DFT results

We ran PBEsol on HSE06 geometries on a zinc-on-indium antisite defect (Zn_In) in ZnGaInO4 in P2/m (Ga and Zn ordered in rows, charge +1, spin 1, on the In site with 6 O at a mean 2.19 Å, about Cs symmetry, nucleus: Zn with 6 O at 2.05 to 2.24 Å, part of the defect, 2.09 Å from the atom with the most spin) and found that its quadrupole coupling eQVzz/h of ⁶⁷Zn is 10.8 MHz and its net spin on the atom (in its Voronoi cell) is 0.080 electrons.